First-principles data

Within PBEsol, NbMoSi$_{2}$ [P3m1] is found to have a computed bandgap energy of 0.0 eV.